Computed values

crystal & case & theory & remark & quadrupole coupling C_Q of ¹⁷O [MHz] & field-gradient asymmetry η \\
\hline
amorphous InGaZnO4 & O atom (bonded to 2 In and 1 Ga; 3.69 Å from the defect) at interstitial H (charge +1; as a hydroxyl; nearest metals Ga at 2.5 Å, Zn at 2.5 Å, Zn at 2.7 Å, Ga at 2.7 Å and Ga at 2.8 Å) & r²SCAN & such values missed their lab check; a learned potential made the glass; includes a lasting rearrangement of the glass & 3.99 & 0.08 \\